According to DFT-PBEsol, ordered K₀.₅Na₀.₅MgAs (space group P4mm) (+1.5% biaxial strain in the (100) plane) (remark: doubtful) has a directionally averaged hole effective mass (harmonic mean) of 0.279 m₀.